Calculations on Cd3SSeTe in P3m1 with GGA-PBEsol yield a softest optical mode frequency at q = 0 (negative if unstable) of 26.61 cm^-1.